Compound; Case; Functional; Remark; Result
pristine Rh(111); ordered monolayer of the carboxylic acid C11H5F17O2 (R-COOH → RCOO* + ½ H2, R = 1H,1H,2H,2H-perfluorodecyl); rev-vdW-DF2; this kind of calculation missed its lab check; surface coverage that minimizes the energy per molecule (out of 2.3, 2.68 and 3.22) 2.68 molecules/nm²
pristine Ta(110); ordered monolayer of the phosphonic acid C11H26NO3P (R-PO(OH)2 → RPO3H* + ½ H2, R = 11-aminoundecyl); optB88-vdW on rev-vdW-DF2 geometries; this kind of calculation missed its lab check; surface coverage that minimizes the energy per molecule (out of 3.72, 4.35 and 5.21) 4.35 molecules/nm²